Calculated properties

Task: estimate the r²SCAN+rVV10 result for Rb2NaAlCl6 [Fm-3m].
Answer: position of the highest-frequency peak in the chlorine NQR spectrum 10.5 MHz

Task: estimate the r²SCAN+rVV10 result for Fr2LuAgBr6 [Fm-3m].
Answer: position of the highest-frequency peak in the bromine NQR spectrum 57.9 MHz

Task: estimate the DFT (r2SCAN) result for Ba2AlPaO6 [Fm-3m].
Answer: position of the highest-frequency peak in the oxygen NQR spectrum 0.209 MHz

Task: estimate the r²SCAN+rVV10 result for Rb2LiLaCl6 [Fm-3m].
Answer: position of the highest-frequency peak in the chlorine NQR spectrum 1.62 MHz

Q: What does r²SCAN+rVV10 give for elpasolite Cs2KScCl6?
A: The position of the highest-frequency peak in the chlorine NQR spectrum is 4.17 MHz.

Task: estimate the r²SCAN+rVV10 result for elpasolite Cs2AgBiCl6.
Answer: position of the highest-frequency peak in the chlorine NQR spectrum 11.6 MHz

Q: What does DFT (r2SCAN) give for CaCo2B2N [I4/mmm]?
A: The position of the highest-frequency peak in the nitrogen NQR spectrum is 0.320 MHz.

Q: What does r²SCAN+rVV10 give for Fr2KLaCl6 [Fm-3m]?
A: The position of the highest-frequency peak in the chlorine NQR spectrum is 0.407 MHz.